Calculated properties

Compound & Symmetry & System & Method & Result & experiment \\
\hline
ZrPdSn intermetallic & Pnma, orthorhombic & - & r²SCAN & volumetric mass density 8.84 g/cm³; decomposition energy ΔE_d (compound minus competing phases) 139 meV per atom; crystal binding energy relative to isolated atoms 5.07 eV/atom; DOS(E_F) 0.12 per eV per atom & ZrPdSn (AgAsMg type, F-43m): density 8.32 g/cm³ (powder, X-ray density) \\
BiPd2Te3 (bismuth palladium telluride) & P-3m1, trigonal & (10-12) facet & r²SCAN & E_surf 0.36 J/m² & - \\
Ni2PtGa intermetallic & P4/mmm, tetragonal & (212) facet & r²SCAN & E_surf 1.86 J/m² & - \\
Ba8GeO24Zn15 & Fmm2, orthorhombic & - & r²SCANh & formation energy per atom -2.00 eV/atom & - \\
Cu3Au-type CdPt3 & - & (110) facet & r²SCAN & work function Φ 4.86 eV & - \\
chalcopyrite As2SnZn & I-42d, tetragonal & (100) facet & r²SCAN & E_surf 0.71 J/m² & - \\
AuBiSb (gold bismuth antimonide) & C2, monoclinic & neutral bismuth monovacancy & r²SCAN+rVV10 & net magnetic moment of the vacancy supercell relative to the pristine supercell 0.00 μB & - \\
double perovskite Ba2O6ScTa & Fm-3m, cubic & - & r²SCAN+rVV10 & net spin moment 0.00 Bohr magnetons per atom & - \\